Formula, System, Theory, Remark, Result
(10-14) NiCl2, "reaction Ni* + 2 Cl* + H2O(g) → Ni vacancy + NiCl(OH)(g) + HCl(g) at a top Ni atom (originally bonded to 5 Cl), 1.44 nm² surface cell", r2SCAN+rVV10, this method missed its lab check on which materials etch, net reaction energy per atom removed 4.23 eV
gas-phase reaction MoOF4 + Si(CH3)(OSiH3)3 → Mo(OSi(OSiH3)3)(CH3)F4, second reactant: a molecular model of a methyl; surface modeled: a low-k organosilicate, ωB97X-D3(BJ), -, molar activation entropy from infinitely separated reactants along the singlet reaction path at 1 bar and 298 K -202.7 J/(mol K); ZPVE term in the enthalpy barrier for the singlet channel with respect to infinitely separated reactants 4.3 kJ mol⁻¹
H-terminated Si(110), "reaction GaCl3(g) + H* → GaCl2* + HCl(g) (exchange with a surface group; the two bonds swap partners) at a surface Si atom, 1.25 nm² surface cell", r2SCAN+rVV10, other bonds change too, "d(Ga–Si) at the TS (bond formed) 2.48 Å; d(Cl–H) at the TS (bond formed) 1.77 Å; R(Si-H) in the transition-state geometry, bond broken 1.82 Å; R(Ga-Cl) in the transition-state geometry, bond broken 2.32 Å; lower bound on the imaginary vibrational wavenumber of the transition state 725 cm⁻¹"
F-43m 3C-SiC with Ge impurities filling 3.12% of the Si sites (N_Ge = 1.5×10²¹ cm⁻³), "ordered neutral dopants, r2SCAN lattice parameters of the pristine host, site symmetry -43m", r2SCAN meta-GGA, not checked against measurements, ⟨dNN⟩ around Ge 1.957 Å; displacement of the Ge atom from its ideal lattice site 0.00 Å; average distance from the original host atom to its nearest neighbors before substitution 1.887 Å
a-Al2O3 slab with 7.2 surface OH per nm², "reaction Mo(MeCp)(CO)2(NO) → Mo(MeCp)(CO)(NO)* + CO (Mo(MeCp)(CO)2(NO) = dicarbonyl(methylcyclopentadienyl)(nitrosyl)molybdenum) at a full inhibitor layer of (dimethylamino)trimethylsilane (bound by SiMe3(NMe2) + H* → SiC3H9* + C2H7N; 2.7 per nm²), lateral cell area 1.11 nm², under 10 Pa of gas", transition-state theory on ωB97M-V//r2SCAN+rVV10, not checked against measurements; an unconfirmed saddle; one patch of a glass that a learned potential made; the slab has a lower form; with estimated vibrations, "log10 of the net turnover frequency in s⁻¹ at 150 °C, neglecting competing reactions -18.0; log10 of the net turnover frequency in s⁻¹ at 250 °C, neglecting competing reactions -15.1; log10 of the net turnover frequency in s⁻¹ at 350 °C, neglecting competing reactions -13.1"
underdense amorphous InGaZnO4 of density 5.24 g/cm³, "O atom (bonded to 2 In and 2 Zn; 3.74 Å from the defect) at an O vacancy holding two H (charge 0; as two H on metals; the missing O was bonded to 2 In and 2 Zn; nearest metals In at 1.9 Å, In at 2.2 Å, Zn at 2.3 Å, Zn at 2.3 Å and Ga at 3.4 Å)", r2SCAN meta-GGA, such values missed their lab check; a learned potential made the glass, NQCC C_Q for ¹⁷O 1.95 MHz; quadrupolar asymmetry parameter ηQ 0.57
clean Ge(100)-p(2×2) with buckled dimers, "reaction Hf(NEtMe)4 → Hf(NEtMe)3* + NEtMe* (dissociative adsorption), 1.28 nm² surface cell", r2SCAN+rVV10, not checked against measurements, "binding energy before reaction (negative if bound) -2.78 eV; energy of reaction, from isolated reactants to product -2.13 eV; energy of reaction from isolated reactants to product, at the best site identified -2.93 eV"
gas-phase ion-pair formation e⁻ + GeMeCl2 → GeMeCl⁺ + Cl⁻ + e⁻, -, r2SCAN-D4//ωB97X-D3(BJ), not checked against measurements, 0 K thermochemical limit for the reaction 7.89 eV
unsupported 8-cation-layer Hf0.5Zr0.5O2 (011) slab cleaved from the monoclinic P21/c phase, "ordering: alternating Hf/Zr planes, surface substitution: O → NH, 3 per face per cell, cell area: 38 Å²", HSE06 on r2SCAN+rVV10 geometries, this method missed its lab check; sensitive to the arrangement of H; the k-mesh can miss a band edge, ionisation energy I from bulk Ev at the face with higher E_vac 6.24 eV; ionisation energy I from bulk Ev at the face with lower E_vac 6.21 eV
"C–In pair (neutral atoms, isolated)", "most stable electronic state found, E = 0 for the dissociated atoms", scalar-relativistic Hartree-Fock, not checked against measurements, pair potential V(r) at r = 1 Å 51.24 eV; pair potential V(r) at r = 1.1 Å 33.91 eV; pair potential V(r) at r = 1.2 Å 22.60 eV; pair potential V(r) at r = 1.3 Å 14.98 eV; pair potential V(r) at r = 1.4 Å 9.599 eV; pair potential V(r) at r = 1.5 Å 5.862 eV
3C-SiC (F-43m) at a substitutional Ga doping level of 7.6×10²⁰/cm³ (1.56% of Si sites), "periodic dopants in charge state q = 0, undoped lattice parameters from r2SCAN, w/o SOC", r2SCAN meta-GGA, not checked against measurements, Fermi level position below the valence band maximum 0.091 eV; εc − εF 1.760 eV
gaseous SbOCl2, name: dichlorooxoantimony, ωB97X-D3(BJ), -, E_ZPE 0.112 eV